Computed values

wurtzite AlN with Gd on 8.33% of the cation sites, (0001) film at +1% biaxial strain, one quasi-random Al44Gd4N48 cell, uniform polarization reversal through the layered hexagonal structure by r2SCAN+rVV10 (remark: not checked against measurements) => switching barrier 354.1 meV per formula unit, energy of the reversed state relative to the start, with the dopants left in place 0.7 meV per formula unit
wurtzite GaN with Er on 41.7% of the cation sites, stress-free, one quasi-random Ga28Er20N48 cell, lowest unconstrained path found for polarization reversal in 48 formula units by r2SCAN+rVV10 (remark: not checked against measurements) => switching barrier 55.7 meV per formula unit
wurtzite-type Ga0.75Sc0.25N with indium substituted on 8.33% of the cation sites, no applied stress, one quasirandom Ga32Sc12In4N48 supercell, lowest-energy route found for polarity inversion of 48 f.u., path unconstrained by GGA-PBEsol (remark: not checked against measurements) => switching barrier 84.2 meV per formula unit
wurtzite AlN with Er on 33.3% of the cation sites, stress-free, one quasi-random Al32Er16N48 cell, lowest unconstrained path found for polarization reversal in 48 formula units by r2SCAN+rVV10 (remark: not checked against measurements) => switching barrier 40.5 meV per formula unit
wurtzite-type GaN with scandium substituted on 58.3% of the cation sites, no applied stress, one quasirandom Sc28Ga20N48 supercell, lowest-energy route found for polarity inversion of 48 f.u., path unconstrained by r²SCAN (remark: not checked against measurements) => switching barrier 29.0 meV per formula unit
polar orthorhombic (Pca21) ZrO2 with Cd on 6.25% of the cation sites and compensating vacancies on 3.12% of the O sites, stress-free, one quasi-random Zr30Cd2O62 cell, uniform polarization reversal through the tetragonal structure by GGA-PBEsol (remark: not checked against measurements) => switching barrier 30.9 meV per formula unit, energy of the reversed state relative to the start, with the dopants left in place 22.6 meV per formula unit, spontaneous polarization (half the charge switched along c) 45.6 μC/cm²
polar orthorhombic ZrO2 (space group Pca2_1) with 3.12% of the cations replaced by Lu and 3.12% by Ta, no applied stress, one quasirandom Zr30LuTaO64 supercell, lowest-energy route found for polarity inversion of 32 f.u., path unconstrained by r²SCAN (remark: not checked against measurements) => switching barrier 35.8 meV per formula unit
wurtzite-type GaN with scandium substituted on 50% of the cation sites, +2% biaxially strained (0001) film, disorder represented by a single Ga24Sc24N48 SQS, concerted polarization flip through the flat-layered hexagonal structure by GGA-PBEsol (remark: not checked against measurements) => switching barrier 77.1 meV per formula unit, energy of the reversed state relative to the start, with the dopants left in place 1.9 meV per formula unit
polar orthorhombic ZrO2 (space group 29) with cation-site Sc at 12.5% and compensating O vacancies on 3.12% of the O sublattice, unstressed, one Zr28Sc4O62 SQS, uniform polarization inversion, polar → tetragonal → reversed polar by HSE06 on r2SCAN+rVV10 geometries (remark: not checked against measurements; the polar phase is strongly distorted; the path passes a structure below both polar states) => switching barrier 11.6 meV per formula unit
HfO2 in the polar orthorhombic Pca2_1 structure with Y replacing 6.25% of the cations and O vacancies on 1.56% (compensating) and 3.12% (uncompensated) of the O sites, zero pressure, single Hf30Y2O61 SQS realization, uniform (no nucleation or domain walls) switching via Pbcm with through-plane O displacement past the cations by HSE06 on r2SCAN+rVV10 geometries (remark: not checked against measurements; an electronic state is unsure) => switching barrier 191.9 meV per formula unit
wurtzite GaN with La on 8.33% of the cation sites, (0001) film at +1% biaxial strain, one quasi-random Ga44La4N48 cell, uniform polarization reversal through the layered hexagonal structure by LDA (remark: not checked against measurements) => switching barrier 467.6 meV per formula unit, energy of the reversed state relative to the start, with the dopants left in place 1.3 meV per formula unit, spontaneous polarization (half the charge switched along c) 124.4 μC/cm²
wurtzite-type AlN with erbium substituted on 41.7% of the cation sites, no applied stress, one quasirandom Al28Er20N48 supercell, lowest-energy route found for polarity inversion of 48 f.u., path unconstrained by HSE06 on r2SCAN+rVV10 geometries (remark: not checked against measurements) => switching barrier 34.8 meV per formula unit
Hf0.5Zr0.5O2:Ti (Pca2₁, Ti on 6.25% of cation sites), Hf15Zr15Ti2O64 SQS (one configuration), (111) film strained biaxially by -2%, collective polarization reversal, o-t-o path by r2SCAN+rVV10 (remark: not checked against measurements) => switching barrier 47.3 meV per formula unit, energy of the reversed state relative to the start, with the dopants left in place -0.4 meV per formula unit, spontaneous polarization (half the charge switched along c) 58.2 μC/cm², spontaneous polarization (normal to the film) 34.7 μC/cm²
wurtzite GaN with Zr on 18.8% of the cation sites and compensating vacancies on 6.25% of the cation sites, stress-free, one quasi-random Ga36Zr9N48 cell, lowest unconstrained path found for polarization reversal in 48 formula units by LDA (remark: not checked against measurements) => switching barrier 79.5 meV per formula unit
polar orthorhombic (Pca21) HfO2, (111) film at +1% biaxial strain, uniform polarization reversal with the polar and spacer layers swapping roles by r²SCAN (remark: not checked against measurements) => switching barrier 56.8 meV per formula unit, spontaneous polarization (half the charge switched along c) 49.6 μC/cm²
wurtzite-type GaN with lanthanum substituted on 25% of the cation sites, no applied stress, one quasirandom Ga36La12N48 supercell, lowest-energy route found for polarity inversion of 48 f.u., path unconstrained by LDA (remark: not checked against measurements) => switching barrier 56.5 meV per formula unit